Calculated properties

compound	symmetry	case	method	remark	result
HfZrO4	Cmmm	interstitial K	HSE06	this charge state isn't settled	r_min(K–O), charge state q = +1 2.28 Å; r_min(K–O), charge state q = -2 2.28 Å; r_min(K–O), charge state q = -3 2.28 Å
Ge(100)-(2×1) saturated with coadsorbed OH and H (one of each per dimer, OH in a same-side arrangement along the row)	-	etch step (*Ge)2(*GeH)Ge(OH) + H2O(g) + H2O(g) → (*Ge)(*GeH)Ge(OH)2 + *GeH + H2O(g) (H2O breaking the Ge-Ge back bond, with a second H2O as the proton's relay), at the Ge that starts bonded to O at 1.80, Ge at 2.44, Ge at 2.45 and Ge at 2.52 Å, whose 2.45 Å bond breaks, 1.28 nm² cell	r²SCAN+rVV10	-	lower bound on the wavenumber of the unstable (imaginary) mode at the TS 894 cm⁻¹
zinc blende Si0.5Ge0.5	-	substitutional iron on the silicon site, an ordered alloy, charge 0, spin 2, about C3v symmetry, nucleus: Fe with 4 Ge at 2.42 to 2.47 Å, part of the defect and with the most spin	DD-PBE0 on HSE06 geometries	transition-metal guests' couplings missed their lab check; the orbital term is left out, and may be large	isotropic hyperfine constant a of iron-57 -4.63 MHz; ⁵⁷Fe dipolar hyperfine parameter A_dip (A∥ = A_iso + 2A_dip) -1.03 MHz
aqueous [MoO(C6H4O2)(C6H5O2)2] complex	-	distorted octahedral, singlet, ligand bound by 4 phenolic O and 1 phenolic OH, protonated at coordinated phenolic O and phenolic O; ligand, in any protonation state: catecholate	B3LYP-D4/C-PCM with no outer waters	-	harmonic wavenumber of the highest-frequency mode 3756 cm⁻¹
Y at the Σ5 (001) twist grain boundary in bcc Mo	-	most stable site, one solute atom per 0.99 nm²	r2SCAN	-	smallest Y-Mo spacing around the Y solute 2.80 Å; Q_Bader(Y solute) 1.37 e; Y solute Voronoi volume 19.1 Å³
gaseous Ru(EtCp)(dmpd)	-	name: (2,4-dimethylpentadienyl)(ethylcyclopentadienyl)ruthenium (DER)	binary-encounter-Bethe (BEB) theory on G0W0 levels//ωB97X-D3(BJ)	not checked against measurements	total electron ionization (EI) cross-section maximum 45.4 Å²; electron energy E_max at peak ionization cross section 70 eV
HfC	Fm-3m	Os on C's site, rich limits set by the pure elements or spontaneous vacancies, ignoring other compounds	r2SCAN	not checked against measurements	solution energy of Os under Hf-rich conditions, relative to bulk Os 6.52 eV; solution energy of Os under C-rich conditions, relative to bulk Os 7.97 eV
hydroxylated m-HfO2(001) at a bridging OH coverage of 7.6 nm⁻²	-	F atom (in ClF2; bonded to Cl) of reacted ClF3 (split into ClF2 (on Hf and O) and F (on Hf)), coverage 0.95 per nm²	PBEsol ΔSCF on r²SCAN+rVV10 geometries	not checked against measurements; other products may be lower; less sure, as electrons probably drifted into a level that the hole pulls down	F 1s binding energy shift with respect to the mean F bonded to Cl in the free ClF3 molecule (3 atoms) -1.94 eV
H2_ad on the NiAl(110) facet terminated by both Al and Ni and already bearing H adatoms at an areal density of 14.9 nm⁻²	-	0.94 nm² cell	optB88-vdW//rev-vdW-DF2	the same calculation in rev-vdW-DF2 missed its lab check on clean surfaces	binding energy to the surface (negative if bound) -0.10 eV; ΔΔE_ads vs. clean surface (positive = weaker binding) -0.04 eV
diffusion of the pair of substitutional B and a vacancy on Si sites in bulk fluorite CoSi2	-	-	PBEsol	not checked against measurements	migration barrier E_m 1.50 eV
heavily Ta-doped In2O3 (Ia-3) with 1.56% substitution on the In sublattice (4.8×10²⁰ cm⁻³)	-	periodic array of neutral dopants, site beside 6 O, at the undoped r2SCAN lattice, site symmetry 2	r2SCAN	not checked against measurements; another form is close in energy, and other methods may prefer it	(Δa/a)/N_dopant 2.53 Å³; computed band gap change due to dopant-induced lattice strain alone -0.021 eV
wurtzite gallium(III) nitride	-	substitutional lead on the gallium site, charge -1, atom: Ga with 4 N at 1.89 to 1.97 Å, 3.3 Å from the defect	r2SCAN	-	QTAIM atomic charge of Ga in the ground state 1.61 e; Bader charge difference Δq of Ga (defective minus pristine crystal) 0.00 e